{"compound": "α-GeTe", "space_group": "R3m", "system": "Sn replacing Te", "method": "HSE06 hybrid DFT", "nearest-neighbor Sn-Ge distance (charge state 0) [Å]": 2.80, "Sn displacement from the ideal lattice site, charge state 0 [Å]": 0.34, "nearest-neighbor Sn-Ge distance (charge state -1) [Å]": 2.77, "Sn displacement from the ideal lattice site, charge state -1 [Å]": 0.10, "nearest-neighbor Sn-Ge distance (charge state -2) [Å]": 2.74, "Sn displacement from the ideal lattice site, charge state -2 [Å]": 0.11}